Calculated properties

At the r2SCAN with HSE06 band edges level, a nickel substitutional on tellurium in CaTe$_{2}$O$_{5}$ [P2$_{1}$/c] (site 4e at 0.35 0.14 0.49, in the growth that favours it most) shows a defect formation energy of the -4 charge state for E$_{F}$ at the valence band edge of 14.71 eV.
According to r2SCAN with HSE06 band edges, a nickel substitutional on silicon in 24R-SiC [R3m] (site 3a at 0 0 0.71, in the growth that favours it most) has a defect formation energy of the +2 charge state for E$_{F}$ at the valence band edge of 3.20 eV, a defect formation energy of the +1 charge state for E$_{F}$ at the valence band edge of 3.44 eV, a defect formation energy of the 0 charge state for E$_{F}$ at the valence band edge of 4.26 eV, a defect formation energy of the -1 charge state for E$_{F}$ at the valence band edge of 5.70 eV and a defect formation energy of the -2 charge state for E$_{F}$ at the valence band edge of 8.38 eV.
At the r2SCAN with HSE06 band edges level, a nitrogen substitutional on oxygen in AlScTeO$_{6}$ [P-31c] (in the growth that favours it most) shows a defect formation energy of the +3 charge state for E$_{F}$ at the valence band edge of 0.41 eV, a defect formation energy of the +2 charge state for E$_{F}$ at the valence band edge of 1.31 eV, a defect formation energy of the 0 charge state for E$_{F}$ at the valence band edge of 4.20 eV and a defect formation energy of the -1 charge state for E$_{F}$ at the valence band edge of 7.11 eV.
According to r2SCAN with HSE06 band edges, a nitrogen substitutional on oxygen in BiSrO$_{3}$ [C2/c] (site 8f at 0.18 0.03 0.37, in equilibrium with the phases into which the crystal would decompose) (remark: further charges may be stable) has a defect formation energy of the -1 charge state for E$_{F}$ at the valence band edge of 5.64 eV.
At the r2SCAN with HSE06 band edges level, a scandium-on-titanium antisite in TiSc$_{2}$CaO$_{6}$ [R3] (in the growth that favours it most) (remark: further charges may be stable) shows a defect formation energy of the +1 charge state for E$_{F}$ at the valence band edge of 1.37 eV, a defect formation energy of the 0 charge state for E$_{F}$ at the valence band edge of 1.24 eV and a defect formation energy of the -1 charge state for E$_{F}$ at the valence band edge of 2.21 eV.
At the r2SCAN with HSE06 band edges level, a native sulfur interstitial in Mg$_{5}$Se$_{4}$S [Immm] (in the growth that favours it most) shows a defect formation energy of the +2 charge state for E$_{F}$ at the valence band edge of 1.90 eV, a defect formation energy of the +1 charge state for E$_{F}$ at the valence band edge of 1.68 eV, a defect formation energy of the 0 charge state for E$_{F}$ at the valence band edge of 1.87 eV, a defect formation energy of the -1 charge state for E$_{F}$ at the valence band edge of 5.40 eV and a defect formation energy of the -2 charge state for E$_{F}$ at the valence band edge of 7.77 eV.
At the r2SCAN+rVV10 with HSE06 band edges level, Se vacancy in Sr5SeS4 [C2/m] (in the growth that favours it most) (remark: further charges may be stable) shows a defect formation energy of the +2 charge state for E$_{F}$ at the valence band edge of -3.83 eV, a defect formation energy of the +1 charge state for E$_{F}$ at the valence band edge of -2.35 eV and a defect formation energy of the 0 charge state for E$_{F}$ at the valence band edge of 0.43 eV.
According to r2SCAN with HSE06 band edges, a silicon-on-magnesium antisite in Mg$_{3}$SrSiN$_{4}$ [I4$_{1}$/a] (site 16f at 0.03 0.4 0.06, in the growth that favours it most) has a defect formation energy of the +2 charge state for E$_{F}$ at the valence band edge of -3.12 eV.
At the r2SCAN+rVV10 with HSE06 band edges level, a dysprosium substitutional on indium in In$_{2}$Zn$_{3}$Se$_{6}$ [R3] (site 3a at 0 0 0.16, in the growth that favours it most) shows a defect formation energy of the 0 charge state for E$_{F}$ at the valence band edge of 1.17 eV.
According to r2SCAN with HSE06 band edges, an antimony substitutional on tin in SnZnCu$_{2}$S$_{4}$ [I-4] (in the growth that favours it most) has a defect formation energy of the +1 charge state for E$_{F}$ at the valence band edge of 0.31 eV, a defect formation energy of the 0 charge state for E$_{F}$ at the valence band edge of 0.98 eV and a defect formation energy of the -1 charge state for E$_{F}$ at the valence band edge of 2.14 eV.
At the r2SCAN with HSE06 band edges level, a sodium substitutional on strontium in β-SrCN$_{2}$ (in the growth that favours it most) (remark: further charges may be stable) shows a defect formation energy of the 0 charge state for E$_{F}$ at the valence band edge of 2.41 eV and a defect formation energy of the -1 charge state for E$_{F}$ at the valence band edge of 3.52 eV.
At the r2SCAN+rVV10 with HSE06 band edges level, a bromine substitutional on selenium in SmNaSe$_{2}$ [R-3m] (in the growth that favours it most) shows a defect formation energy of the +1 charge state for E$_{F}$ at the valence band edge of -1.64 eV and a defect formation energy of the 0 charge state for E$_{F}$ at the valence band edge of 0.86 eV.
At the r2SCAN with HSE06 band edges level, a carbon substitutional on oxygen in Mg$_{2}$Li$_{2}$P$_{3}$O$_{9}$N [P2$_{1}$3] (site 12b at -0.01 0.63 0.1, in equilibrium with the phases into which the crystal would decompose) shows a defect formation energy of the +2 charge state for E$_{F}$ at the valence band edge of 0.10 eV, a defect formation energy of the +1 charge state for E$_{F}$ at the valence band edge of 2.33 eV, a defect formation energy of the 0 charge state for E$_{F}$ at the valence band edge of 5.32 eV, a defect formation energy of the -1 charge state for E$_{F}$ at the valence band edge of 9.67 eV, a defect formation energy of the -2 charge state for E$_{F}$ at the valence band edge of 14.94 eV and a defect formation energy of the -3 charge state for E$_{F}$ at the valence band edge of 23.11 eV.
According to r2SCAN+rVV10 with HSE06 band edges, As vacancy in Ga4Sb3As [P-43m] (in the growth that favours it most) (remark: further charges may be stable) has a defect formation energy of the -3 charge state for E$_{F}$ at the valence band edge of 4.45 eV.
At the r2SCAN with HSE06 band edges level, a lithium substitutional on strontium in BiSrO$_{2}$Br [Cmcm] (in the growth that favours it most) (remark: further charges may be stable) shows a defect formation energy of the +1 charge state for E$_{F}$ at the valence band edge of 1.56 eV and a defect formation energy of the -1 charge state for E$_{F}$ at the valence band edge of 1.97 eV.
According to r2SCAN with HSE06 band edges, a sodium-on-copper antisite in CuNa$_{2}$H$_{3}$ [Cmce] (in equilibrium with the phases into which the crystal would decompose) has a defect formation energy of the +2 charge state for E$_{F}$ at the valence band edge of -0.03 eV, a defect formation energy of the 0 charge state for E$_{F}$ at the valence band edge of 0.93 eV, a defect formation energy of the -1 charge state for E$_{F}$ at the valence band edge of 4.50 eV and a defect formation energy of the -2 charge state for E$_{F}$ at the valence band edge of 8.30 eV.